Calculated properties

With r2SCAN+rVV10, we obtain for a surface Mo atom (bonded to 10 Mo, and to Cl of the adsorbate; 0.1 Å above the adsorbate-free surface's top heavy atom; one of 8 alike) beside the adsorbed product of the step TiCl2* → TiCl* + Cl* (earlier: TiCl4 dissociates at its bond to Cl, then the fragment gives Cl to the face) on bare Mo(110) slab (adsorbate coverage of 0.89 per nm²) (remark: the product may have lower forms) a smallest bonded Mo–Mo distance of 2.61 Å, a maximum Mo–Mo bond length of 3.18 Å and a Mo(surface)-Cl(adsorbate) bond distance of 2.50 Å.